Task: estimate the HSE06 with spin-orbit coupling result for Pb2SbBr in R-3m.
Answer: computed Eg 0.00 eV

Q: What does DFT-HSE06 give for Nb5FeO14 in P-1?
A: The computed Eg is 2.14 eV.

Q: What does r2SCAN+U give for Ta2Ti2Cu3O12 in C2/m?
A: The computed Eg is 1.88 eV.

Q: What does G0W0 with spin-orbit coupling give for AgTaS3 in P-1?
A: The computed Eg is 1.29 eV.

Q: What does HSEsol give for BaSb2Te4 in P2_1/c?
A: The computed Eg is 0.79 eV.

Task: estimate the r2SCAN+U result for Cu3BiCs2F11 in Cm.
Answer: computed Eg 2.67 eV

Task: estimate the DFT-HSE06 result for ordered Sc0.75Al0.25N in R-3m.
Answer: computed Eg 1.26 eV

Task: estimate the DFT-r2SCAN result for MgB2C4 in C2/c.
Answer: computed Eg 0.15 eV